Calculated properties

ωB97M-V//ωB97X-D3(BJ) gives electron-impact cracking of MoCl2(NH2) gas to MoCl(NH2)⁺ + Cl + 2e⁻ (remark: not checked against measurements) a thermodynamic threshold energy at 0 K of 11.88 eV.
DD-r2SCAN predicts that gallium at a substitutional site next to carbon at an interstitial site in diamond cubic Si [Fd-3m] (total magnetic moment 1 μB for q = 0 and 0 μB for q = -1, metastable configuration at q = -1) (remark: such barriers missed their lab check, and real ones can be far lower) has a classical barrier to electron trapping by the defect in charge state 0, from configuration-coordinate curves of 0.01 eV and a Marcus barrier for electron capture in charge state 0 of 0.01 eV.
r2SCAN+rVV10 gives a 4-atom Co cluster on α-cristobalite SiO2(101) with 4.9 F per nm² (lowest form found, unreacted with the surface) (remark: this method missed its lab check; rests on an intact structure that is metastable against reacting with the surface; the reference is hcp Co, though this method puts fcc lower) a formation energy per atom relative to the bulk metal of 2.75 eV.
TASK on r2SCAN geometries gives germanium-doped β-Ga2O3 (C2/m) at a doping level of 6.3×10²⁰ cm⁻³ (1.67% of the gallium sites) (neutral impurity under periodic boundary conditions, site surrounded by 4 O, site-symmetry group m (C_s), cell held at the undoped r2SCAN lattice, without spin-orbit coupling) (remark: not checked against measurements; another form is close in energy, and other methods may prefer it) a Fermi energy above the conduction band edge for jellium doping of the pure host to the same electron density of 0.776 eV.